Calculated properties

Q: What does r2SCAN meta-GGA give for the (01-12) surface of SrCu2GeS4 in P3221?
A: The surface energy γ is 0.57 J/m^2.